Computed values

According to r2SCAN+rVV10, antimony sulfide (P-1, No. 2) has a stiffness coefficient c24 of 0.3 GPa, a stiffness coefficient c25 of 1.6 GPa, a stiffness coefficient c26 of 1.5 GPa, a stiffness coefficient c34 of -3.0 GPa, a stiffness coefficient c35 of 0.0 GPa and a stiffness coefficient c36 of 2.4 GPa. According to r2SCAN+rVV10, Ba6PdSe5 (C2/m, No. 12) has a stiffness coefficient c46 of 10.7 GPa. At the DFT-r2SCAN level, TaNbIrPt (Pmmm) shows a stiffness coefficient c44 of 177 GPa, a stiffness coefficient c55 of 159 GPa and a stiffness coefficient c66 of 154 GPa. At the r2SCAN+U level, MnV3(PO4)4 (Pm, No. 6) shows a stiffness coefficient c46 of 2.7 GPa.